Calculated properties

Q: What does r2SCAN molecular dynamics give for the recoil ejection of HfCl2 from the surface of m-HfO2(-111) (bare, then O exchanged for 2 Cl, 0.8/nm²) (kick along the outward normal to the group HfCl2 as a whole with ligands that it shared with its neighbours, which has 5 Hf-O and 3 Cl-Hf bonds to the surface and whose Hf lies 1.77 Å below the highest atom, 1.31 nm² cell at 0 K, one trajectory after a recoil of 17.1 eV, the departing fragment being the kicked atoms with any ligands that hung on them, less any that have broken away) (remark: may be off, as the trajectory didn't conserve energy well)?
A: The vertical rise of the escaping fragment at 15.32 fs is 0.54 Å, the vertical rise of the escaping fragment at 31.73 fs is 1.06 Å, the vertical rise of the escaping fragment at 49.63 fs is 1.55 Å, the vertical rise of the escaping fragment at 70.63 fs is 2.05 Å, the vertical rise of the escaping fragment at 94.74 fs is 2.54 Å and the vertical rise of the escaping fragment at 125.02 fs is 3.03 Å.

Task: estimate the r2SCAN molecular dynamics result for the recoil ejection of SiCl from the surface of reconstructed a-Si3N4 surface with NH2 and NH groups, further modified with 0.9 HCl per nm² (kick along the outward normal to the group SiCl as a whole, which has 3 Si-N bonds to the surface and whose Si lies 2.31 Å below the highest atom, 1.16 nm² cell at 0 K, one trajectory after a recoil of 31.97 eV, the departing fragment being the kicked atoms with any ligands that hung on them, less any that have broken away) (remark: a learned potential made the glass).
Answer: vertical rise of the escaping fragment at 5.5 fs 0.53 Å, vertical rise of the escaping fragment at 11.09 fs 1.04 Å, vertical rise of the escaping fragment at 16.8 fs 1.51 Å, vertical rise of the escaping fragment at 23.55 fs 2.03 Å, vertical rise of the escaping fragment at 30.45 fs 2.54 Å and vertical rise of the escaping fragment at 37.57 fs 3.03 Å